[HSE06] rhombohedral CsNa₂P (No. 160): me* = 0.16 mₑ